First-principles data

According to HISS, Tc on Hf's site in monoclinic HfO2 [P21/c] (net spin 3 μB at charge 0 and 2 μB at charge -1) (remark: such barriers missed their lab check, and real ones can be far lower) has an activation barrier for capture of an electron at charge 0, Marcus model of 0.44 eV.

According to r²SCAN, Auᵢ in low quartz (SiO₂) (μ_tot(q = +2) = 1 μB, μ_tot(q = +1) = 0 μB) (remark: one charge would lose its carrier to a band; from an extrapolated curve; such barriers missed their lab check, and real ones can be far lower) has a Marcus barrier height for hole trapping at the defect with charge +1 of 0.26 eV.

At the HISS level, the V_O–V_Ga complex in InGaZnO₄ [P2/m, no. 10] (cations ordered, O site, first shell of 2 Ga + 2 Zn with mean distance 1.99 Å, m_tot = 1 μB at q = +2 and 2 μB at q = +1, metastable (not lowest-energy) state at q = +2) (remark: may be a broken-symmetry spin state; one charge is never the lowest (negative U); other motions may carry the capture; such barriers missed their lab check, and real ones can be far lower) shows an activation barrier for capture of an electron at charge +2, Marcus model of 0.71 eV.

At the r²SCAN level, Pd_Si in Si (μ_tot(q = +1) = 1 μB, μ_tot(q = 0) = 0 μB) (remark: the spin is unsure; such barriers missed their lab check, and real ones can be far lower) shows a Marcus barrier height for hole trapping at the defect with charge 0 of 0.01 eV.

According to DD-r²SCAN, Si_N in beta-Si₃N₄ (N site in a shell of 3 Si, mean radius 1.73 Å, charge states +1 and 0 with net moments of 0 μB and 1 μB respectively) (remark: one charge is never the lowest (negative U); other motions may carry the capture; such barriers missed their lab check, and real ones can be far lower) has a Marcus barrier height for hole trapping at the defect with charge 0 of 1.31 eV.

According to r²SCAN, Ru on Zr's site in monoclinic ZrO2 [P21/c] (net spin 0 μB at charge -2 and 1 μB at charge -3) (remark: a lower electronic state was found; one charge is never the lowest (negative U); one vibration describes it poorly; one charge would lose its carrier to a band; from an extrapolated curve; such barriers missed their lab check, and real ones can be far lower) has an activation barrier for capture of an electron at charge -2, Marcus model of 0.54 eV.

At the r²SCAN level, Be on C's site in 4H-SiC [P63mc] (on the quasi-cubic site of C, net spin 1 μB at charge +3 and 0 μB at charge +2) (remark: it has rearranged away from the named sites; a lower electronic state was found; such barriers missed their lab check, and real ones can be far lower) shows an activation barrier for capture of an electron at charge +3, Marcus model of 0.90 eV, a classical activation energy for hole capture at charge +2, from the CC diagram of 0.01 eV and a Marcus barrier height for hole trapping at the defect with charge +2 of 0.01 eV.

According to HSE, a vacancy of Ga in wurtzite GaN [P63mc] (net spin 2 μB at charge -1 and 1 μB at charge -2) (remark: the carrier changes its orbital on the way; such barriers missed their lab check, and real ones can be far lower) has an activation barrier for capture of an electron at charge -1, Marcus model of 0.32 eV and a Marcus barrier height for hole trapping at the defect with charge -2 of 0.75 eV.